r2SCAN meta-GGA predicts that AgKCsF$_{5}$ in Pmmm, #47 (remark: doubtful: the cell and its end members may not have kept one structure) has a mixing enthalpy with respect to P4/mmm Cs$_{2}$AgF$_{5}$ and P4/mmm K$_{2}$AgF$_{5}$ of 1.145 meV/atom.